Calculations on a (010) slab of Ir5Mn (space group Cmmm) (film 5.7 angstroms in thickness) with r2SCAN (remark: doubtful: it includes the strain energy of another functional's geometry) yield a surface energy of 2.9 J/m². Calculations on a (110) slab of Zn3S2Se (space group Cmc2_1) (film 7.6 angstroms in thickness) with PBEsol yield a surface energy of 0.4 J/m². Calculations on a (0001) slab of Ni2Co (space group P-3m1) (film 6.0 angstroms in thickness) with rVV10 (remark: doubtful: it includes the strain energy of another functional's geometry) yield a surface energy of 2.0 J/m². Calculations on the (100) surface of Cr4Fe (space group C2/m) (11.5 Å film) with LDA (remark: doubtful: it includes the strain energy of another functional's geometry) yield a surface energy of 4.2 J/m². Calculations on a (11-20) slab of barium silicofluoride (BaSiF6) (space group R-3m) (film 10.8 angstroms in thickness) with HSE06 yield a surface energy of 0.3 J/m². With EAM (force field), we obtain for a (100) slab of Ni4Pt2Co (space group C2/m) (film 8.4 angstroms in thickness) a surface energy of 2.7 J/m². Calculations on the (100) surface of Ba2MgAs2 (space group Cmc21) (4.5 Å film) with PBEsol yield a surface energy of 0.6 J/m². Calculations on a (10-10) slab of GaCu2Y3Mg3 (space group P-62m) (film 6.4 angstroms in thickness) with r2SCAN+D3(BJ)-ATM yield a surface energy of 1.4 J/m². With r2SCAN, we obtain for a (10-10) slab of Ga5PtSc3 (space group P-62m) (film 5.7 angstroms in thickness) a surface energy of 1.6 J/m². Calculations on a (001) slab of FeMnB3 (space group Cmcm) (film 5.9 angstroms in thickness) with r2SCAN yield a surface energy of 2.6 J/m². Calculations on the (110) surface of Mg4Ag5Zn (space group P4/mmm) (4.6 Å film) with PET-OMat-S (machine-learned potential) yield a surface energy of 0.7 J/m². With PET-OMat-S (machine-learned potential), we obtain for a (11-20) slab of Al6AgNiPt2 (space group P3m1) (film 8.4 angstroms in thickness) a surface energy of 1.2 J/m². With optB86b-vdW, we obtain for a (11-20) slab of AlWN2 (space group P3m1) (film 7.5 angstroms in thickness) (remark: doubtful: it includes the strain energy of another functional's geometry) a surface energy of 2.0 J/m². With r2SCAN, we obtain for the (110) surface of MgRh2Si (space group Fm-3m) (6.3 Å film) a surface energy of 1.5 J/m². Calculations on a (10-10) slab of Sn2Al3CoSc3 (space group P-62m) (film 12.0 angstroms in thickness) with PBEsol yield a surface energy of 1.2 J/m². With LDA, we obtain for a (11-20) slab of Ga2Y2Se (space group R-3m) (film 6.1 angstroms in thickness) (remark: doubtful: it includes the strain energy of another functional's geometry) a surface energy of 1.4 J/m². Calculations on a (100) slab of caesium ozonide (CsO3) (space group P2_1/c) (film 11.6 angstroms in thickness) with MACE-MPA-0 (machine-learned potential) yield a surface energy of 0.1 J/m². With r2SCAN, we obtain for the (11-20) surface of La2RhPtP2 (space group P-6m2) (6.2 Å film) a surface energy of 1.4 J/m². Calculations on the (11-20) surface of Y2AuCuSi2 (space group P-6m2) (8.3 Å film) with r2SCAN yield a surface energy of 1.5 J/m². Calculations on the (10-10) surface of CmCl3 (space group P63/m) (12.7 Å film) with PBEsol+U (remark: doubtful: it includes the strain energy of another functional's geometry) yield a surface energy of 0.1 J/m². Calculations on the (110) surface of TiTaNiAu (space group P4mm) (6.7 Å film) with PBEsol yield a surface energy of 2.2 J/m². With HSE06, we obtain for a (110) slab of InPd2Mg3 (space group P4/mmm) (film 4.4 angstroms in thickness) (remark: doubtful: it includes the strain energy of another functional's geometry) a surface energy of 1.0 J/m². With SG4, we obtain for a (100) slab of MoZrHf (space group I4mm) (film 8.4 angstroms in thickness) (remark: doubtful: it includes the strain energy of another functional's geometry) a surface energy of 2.2 J/m². With r2SCAN, we obtain for the (100) surface of Sc2ZnAl2 (space group P4/mbm) (13.1 Å film) a surface energy of 1.6 J/m².